{"compound": "polar Pca2_1 Hf0.5Zr0.5O2(001) slab between the (110) faces of two molybdenum electrodes shorted together", "system": "8 cation planes thick, ordered alloy, bcc Mo strained to fit the film, abrupt single-domain model, polarization counted from cubic fluorite, with 1 O added for each outermost cation at its top interface, polarized away from the top interface", "method": "LDA on r²SCAN+rVV10 geometries", "remark": "not checked against measurements", "out-of-plane electric field in the film (negative if it opposes the polarization) [MV/cm]": -2.0}
{"compound": "clean Ge(111)-2x2, adatom model", "system": "reaction GeH3C4H9(g) → GeH2C4H9* + H* (dissociative adsorption; GeH2C4H9 goes to the Ge adatom and H to the Ge rest atom) at an adatom and the nearest rest atom (bare Ge and bare Ge), 1.66 nm² cell", "method": "HSE06-D3(BJ)//r²SCAN+rVV10", "remark": "r2SCAN+rVV10 missed its lab check on barriers", "activation barrier (from the adsorbed state) [eV]": 1.06, "transition-state energy (relative to the separated reactants) [eV]": 0.39, "reverse barrier [eV]": 1.89, "overall barrier (largest rise from any state to a later one) [eV]": 1.06}
{"compound": "amorphous In-Ga-O with In:Ga = 3:1", "system": "O atom (bonded to 4 In at 2.07 to 2.32 Å), defect-free, quenched sample 6", "method": "LAK on r²SCAN geometries", "remark": "such values missed their lab check; a learned potential made the glass; the sign means little, as η is near 1", "quadrupole coupling C_Q of ¹⁷O [MHz]": 1.95}
{"compound": "O vacancy near the amorphous SiO2/β-Ga2O3(-201) interface", "system": "0.9 Å into the β-Ga2O3 from interface 2, at a site bonded to 3 Ga", "method": "HISS", "remark": "one site in one model; a metastable level in HSE06; not converged with the cell's size; the same calculation in HSE06 missed its lab check", "transition level above valence band of β-Ga2O3 (+2/+1) [eV]": 3.65}
{"compound": "Ge impurity at the (10-12) symmetric tilt boundary with [1-210] tilt axis in hexagonal close-packed Ru", "system": "substituting for Ru 1.9 Å from the boundary plane, one solute atom per 0.69 nm²", "method": "r2SCAN meta-GGA", "remark": "this method missed its lab check", "segregation energy from a substitutional site in bulk Ru (negative if bound) [eV]": -0.34}
{"compound": "F at the coherent Σ3 (112)[1-10] twin STGB of W (bcc)", "system": "substituting for W, 2.71 solute atoms per nm²", "method": "r²SCAN + Landauer transport", "remark": "this method missed its lab check on pure metals' clean boundaries; may not be converged", "specific resistance added to the clean boundary's [fΩ m²]": 0.479, "specific resistance [fΩ m²]": 1.47, "mean electron reflection probability [%]": 55.2, "Landauer conductance per area [×10¹⁵ S/m²]": 0.3749}
{"compound": "c-BN", "system": "complex formed by a N monovacancy and a substitutional S impurity at the N site (V_N–S_N), charge +1, spin 1/2, about Cs symmetry", "method": "HSE06 hybrid DFT", "remark": "a lower, rearranged state exists", "net spin on all the B atoms [electrons]": 0.82, "net spin on all the N atoms [electrons]": 0.17, "net spin on all the S atoms [electrons]": 0.02}
{"compound": "H interstitial near the interface of pseudomorphic In0.5Ga0.5As with InP(001)", "system": "7.0 Å into the InP from interface 1, bonded to 1 P at charge +1, bonded to 1 In at charge -1", "method": "r2SCAN meta-GGA", "remark": "one site in one model; shallow levels aren't counted; its depth differs with its charge", "stable charge across the gap of In0.5Ga0.5As [e]": 1}
{"compound": "a-In–Ga–Zn–O with cation ratio In:Ga:Zn = 1:2:1", "system": "H atom (of a hydroxyl; nearest O at 0.979 and 1.91 Å; its O has Zn at 1.95 Å (which has 4 O), Zn at 1.95 Å (4 O), In at 2.64 Å (4 O)) at interstitial H (charge -1; as a hydroxyl; nearest metals Zn at 2.3 Å, Zn at 2.4 Å, Ga at 2.6 Å, Zn at 2.8 Å and Ga at 3.1 Å)", "method": "r2SCAN meta-GGA", "remark": "such values missed their lab check, which had only other elements; a learned potential made the glass; metals trap two of the electrons, and in HSE06 such forms are almost never as stable as charge +1", "quadrupole coupling C_Q of ²H [MHz]": 0.251, "field-gradient asymmetry η": 0.10}
{"compound": "gas-phase ligand exchange Ti(CH3)2Cp2 + SiH3N(CH3)2 → Ti(N(CH3)2)(CH3)Cp2 + SiH3CH3", "method": "transition-state theory with Eckart tunneling on PBE0-D3(BJ)//ωB97X-D3(BJ)", "remark": "not checked against measurements", "log10 of the rate constant in cm³ molecule⁻¹ s⁻¹ (100 °C, high-pressure limit)": -40.6, "log10 of the rate constant in cm³ molecule⁻¹ s⁻¹ (200 °C, high-pressure limit)": -35.9, "log10 of the rate constant in cm³ molecule⁻¹ s⁻¹ (300 °C, high-pressure limit)": -32.7, "log10 of the rate constant in cm³ molecule⁻¹ s⁻¹ (400 °C, high-pressure limit)": -30.5}
{"compound": "a-In–Ga–Zn–O with cation ratio In:Ga:Zn = 10:1:1", "system": "O atom (bonded to 3 In and 1 Zn; 3.51 Å from the defect) at an O vacancy with one H 3.1 Å away (charge -1; as H on metal; the missing O was bonded to 4 In; the metals nearest to the vacant site are In at 1.7 Å, In at 1.9 Å, In at 2.2 Å, In at 3.1 Å and In at 3.7 Å)", "method": "HSE06 on r²SCAN geometries", "remark": "such values missed their lab check; a learned potential made the glass; it may ionize in a larger cell; metals trap two of the electrons, and in HSE06 such forms are almost never as stable as charge +1", "quadrupole coupling C_Q of ¹⁷O [MHz]": 3.44}
{"compound": "bare Ir(111)", "system": "ordered monolayer of the thiol C6H5F9S (R-SH → RS* + ½ H2, R = 1H,1H,2H,2H-perfluorohexyl)", "method": "r²SCAN+rVV10 on rev-vdW-DF2 geometries", "remark": "this kind of calculation missed its lab check", "packing density with the lowest energy per molecule (out of 2.24, 2.62 and 3.14) [molecules/nm²]": 2.62}
{"compound": "β-Si3N4(0001) slab with 6.0 NH2 and 6.0 NH surface sites per nm²", "system": "reaction N-H* + BF3 → N-BF2* + HF (first ligand exchange), 1.50 nm² cell", "method": "r²SCAN+rVV10", "highest occupied level of the slab (before the step, relative to vacuum) [eV]": -4.24, "lowest unoccupied level of the slab (before the step, relative to vacuum) [eV]": -0.53, "change in the cell's outward dipole (at the transition state, from the surface before the step) [e Å]": -0.62}
{"compound": "m-ZrO2(-111) fluorinated to 18.0 F per nm²", "system": "ligand transfer F* + SiCl4 → Cl* + SiFCl3, which hands Cl to a top Zr atom (originally bonded to 5 F and 3 O; already with 1 Cl in place of as many F), 1.33 nm² cell", "method": "transition-state theory on ωB97M-V//r²SCAN+rVV10", "remark": "r2SCAN+rVV10 missed its lab check on barriers; a higher saddle may lie on the way; the products lie above the transition state; the starting surface has a lower form; the surface is metastable, as it has a lower form", "log10 of the rate of crossing the barrier in s⁻¹ (from the gas at 1 Torr, per free site, 150 °C)": -8.0, "log10 of the rate of crossing the barrier in s⁻¹ (from the gas at 1 Torr, per free site, 250 °C)": -6.4, "log10 of the rate of crossing the barrier in s⁻¹ (from the gas at 1 Torr, per free site, 350 °C)": -5.3, "log10 of the rate constant of crossing the barrier in s⁻¹ (from the adsorbed state, 150 °C)": -2.5, "log10 of the rate constant of crossing the barrier in s⁻¹ (from the adsorbed state, 250 °C)": 0.1, "log10 of the rate constant of crossing the barrier in s⁻¹ (from the adsorbed state, 350 °C)": 1.8}
{"compound": "OH/H-terminated Si(100)-(2×1) (one of each per dimer, all OH on the same side of the dimer row)", "system": "surface Si atom (bonded to H and 2 Si, and to Sn of the adsorbate; 1.6 Å below the adsorbate-free surface's top heavy atom) beside reacted SnCl4 (split into Cl3Sn (on Si) and Cl (on Si)), coverage 0.85 per nm²", "method": "r²SCAN ΔSCF on r²SCAN+rVV10 geometries", "remark": "its lab check passed, but had no case like this; the surface is metastable, as it has a lower form; other products may be lower", "core-level Si 2p3/2 binding energy (from the vacuum level of the adsorbate-free surface, calibrated to one measured line) [eV]": 104.18, "core-level Si 2p3/2 binding-energy shift (relative to the substrate's own line) [eV]": 0.61, "initial-state part of the Si 2p3/2 shift (relative to the substrate's own line) [eV]": 0.45, "final-state (screening) part of the Si 2p3/2 shift (relative to the substrate's own line) [eV]": 0.16}
{"compound": "monoclinic Ga2O3", "system": "complex formed by Li in an interstitial position and a substitutional Fe impurity at the Ga site (Li_i–Fe_Ga), in its lowest form at each charge", "method": "HSE06 hybrid DFT", "remark": "the pair may not be bound; the supercell may bias an open shell's anisotropy; not checked against measurements", "change in formation energy at a hydrostatic volume change of -1.5% (charge +2, Fermi level at the valence band top) [meV]": 92, "change in formation energy at a hydrostatic volume change of +1.5% (charge +2, Fermi level at the valence band top) [meV]": -88, "change in formation energy at -2% biaxial strain in the (001) plane (charge +2, Fermi level at the valence band top) [meV]": 273, "change in formation energy at +2% biaxial strain in the (001) plane (charge +2, Fermi level at the valence band top) [meV]": -51, "change in formation energy at -1% strain under uniaxial stress along [100] (charge +2, Fermi level at the valence band top) [meV]": 57, "change in formation energy at +1% strain under uniaxial stress along [100] (charge +2, Fermi level at the valence band top) [meV]": -60}
{"compound": "surface reaction AlH(CH3)2* → Al(CH3)2* + H* on aluminum-terminated Al3Ta(110) precovered with 8.6 CH3O/nm²", "system": "1.4 nm² cell", "method": "optB88-vdW//rev-vdW-DF2", "remark": "the same calculation in rev-vdW-DF2 missed its lab check on clean surfaces' barriers; the layer has a lower arrangement that the search missed; the surface itself rearranges; the layer rearranges into a higher form than its reference, and a lower one may exist; the barrier may be too low, as DFT didn't follow the whole path; any barrier to entering the layer is left out", "energy of the transition state relative to the gas-phase reactant [eV]": -0.30}
{"compound": "Nb3Al", "space_group": "Pm-3n", "system": "antisite disorder, long-range order parameter 0.00, where 1 is ordered and 0 random", "method": "DFT (PBEsol)", "typical distance from Al to the nearest Al [Å]": 2.76, "typical distance from Al to the nearest Nb [Å]": 2.65, "typical distance from Nb to the nearest Nb [Å]": 2.59}
{"compound": "wurtzite AlN", "space_group": "P63mc", "system": "Co on Al's site, charge -2, spin 1, about C1 symmetry, nucleus: Al with 4 N at 1.88 to 1.89 Å, 5.02 Å from the atom with the most spin", "method": "r²SCAN on HSE06 geometries", "quadrupole coupling eQVzz/h of ²⁷Al [MHz]": -0.33, "net spin on the atom (in its Voronoi cell) [electrons]": 0.002}
{"compound": "tetragonal ZrSiO4", "space_group": "No. 141", "system": "complex formed by a substitutional N impurity at the O site and a substitutional La impurity at the Zr site (N_O–La_Zr), charge +1, spin 1/2, about C1 symmetry, nucleus: Zr with 7 O at 2.04 to 2.50 Å and 1 N at 2.26 Å, 2.26 Å from the atom with the most spin", "method": "PBEsol on HSE06 geometries", "remark": "a lower, rearranged state exists; the isotropic part is numerically unsure by about 3 MHz; the isotropic part lacks core polarization", "isotropic ⁹¹Zr hyperfine coupling a [MHz]": 8.06}
{"compound": "a single Nb adatom on Zr(0001)", "method": "RPBE", "remark": "the same calculation in r2SCAN+rVV10 missed its lab check on metal adatoms; the program warned about an electronic state; the slab's magnetism may be an artefact", "adsorption energy from the free atom (negative if bound) [eV]": -4.594}
{"compound": "antipolar orthorhombic Pbca HfO2 with a strontium cation fraction of 3.12% and a compensating oxygen-vacancy concentration of 1.56% of O sites", "system": "clamped to the polar phase's (001) plane at +2% biaxial strain, in its own lowest orientation, one quasi-random Hf31SrO63 cell", "method": "HSE06 on r²SCAN+rVV10 geometries", "remark": "not checked against measurements", "computed band gap (counting any defect levels) [eV]": 5.83}
{"compound": "amorphous In-Ga-Zn oxide (In:Ga:Zn = 1:1:4)", "system": "In atom (bonded to 6 O; to 5 O without the defect; 3.49 Å from the defect) at interstitial H (charge -1; as a hydroxyl; nearest metals Zn at 2.3 Å, Zn at 2.5 Å, Zn at 2.5 Å, Zn at 2.6 Å and Zn at 2.9 Å)", "method": "LAK on r²SCAN geometries", "remark": "such values missed their lab check, which had only other elements; a learned potential made the glass; metals trap two of the electrons, and in HSE06 such forms are almost never as stable as charge +1; includes a lasting rearrangement of the glass", "quadrupole coupling C_Q of ¹¹⁵In [MHz]": 79}
{"compound": "interstitial O near the interface of amorphous Al2O3 on bixbyite In2O3(001)", "system": "2.7 Å into the amorphous Al2O3 from interface 2, bonded to 1 Al + 1 In + 1 O at charge +2, bonded to 3 Al at charge -2", "method": "TASK", "remark": "one site in one model; the defect moves or rebonds away from this site; not converged with the cell's size; its depth differs with its charge; the same calculation in HSE06 missed its lab check", "transition level above valence band of bixbyite In2O3 (0/-2) [eV]": 1.85}